First-principles data

[PBEsol on rescaled r²SCAN geometries] Cu in Fm-3m, F_Cu-H_i pair, supercell with 108 lattice sites (remark: not checked against measurements; only an order of magnitude, with no vibrational entropy): log10 of the equilibrium association constant K = [XY]/([X][Y]) in dilute solution at 100 °C (pair and free-solute concentrations per host atom) = 2.7, log10 of the equilibrium association constant K = [XY]/([X][Y]) in dilute solution at 400 °C (pair and free-solute concentrations per host atom) = 1.3
[r2SCAN] Al in Fm-3m, Co_Al-O_i pair, supercell with 108 lattice sites (remark: not checked against measurements; too high if the lone guest has a lower state with a moment; may not be converged with the k-mesh; only an order of magnitude, with no vibrational entropy): log10 of the equilibrium association constant K = [XY]/([X][Y]) in dilute solution at 100 °C (pair and free-solute concentrations per host atom) = 1.7, log10 of the equilibrium association constant K = [XY]/([X][Y]) in dilute solution at 400 °C (pair and free-solute concentrations per host atom) = 1.6